formula  case  theory  remark  log10 of the desorption rate constant in s⁻¹ (200 °C)  log10 of the desorption rate constant in s⁻¹ (300 °C)  log10 of the desorption rate constant in s⁻¹ (400 °C)
Ni(iPr-amd)2 adsorbed on Al-terminated Ni2Al3(10-11)  iPr-amd: N,N'-diisopropylacetamidinate  detailed balance with unit sticking on optB88-vdW//rev-vdW-DF2  the same calculation in rev-vdW-DF2 missed its lab check on binding energies; some starts fell apart, so it may be short-lived  -34.5  -24.5  -17.6